Simulation summary

Mn<sub>3</sub>Ni<sub>4</sub>Al intermetallic in P4/mmm, no. 123 | r²SCAN (remark: the magnetic order is undecided) | maximum local magnetic moment 3.77 Bohr magnetons | J<sub>s</sub> 0.00 T | absolute spin polarisation at the Fermi level 0.0 % | E(lowest non-FM order) − E(FM) -4 meV per magnetic atom
PuSiO4 in I41/amd | r²SCAN | maximum local magnetic moment 3.56 Bohr magnetons